First-principles data

B3LYP-D4/C-PCM gives the third transition state in the aqueous cleavage of the Si-Si bond of SiH(OH)-Si on an edge of a ten-atom cage cut from silicon and capped with H, as on a (100) face (a cluster model of silicon) by NH2O⁻ (3 further explicit waters, etchant at 1 mol/L, associative path; at this point: H transfer) an internuclear distance of the scissile Si–Si bond to the leaving group of 4.218 Å and an imaginary frequency magnitude of 1484 cm⁻¹.

B3LYP-D4/C-PCM gives the third transition state in the aqueous oxidation of the Si-Si bond of Si(OH)2-Si on an edge of a ten-atom cage cut from silicon and capped with H, as on a (100) face (a cluster model of silicon) by H2O2 with F⁻ (3 further explicit waters, etchant at 1 mol/L, its parts already together, multistep oxidation; at this point: Si-O forms, O-O breaks and 2 H transfers) an internuclear distance of the scissile Si–Si bond to the leaving group of 4.065 Å and an imaginary frequency magnitude of 514 cm⁻¹.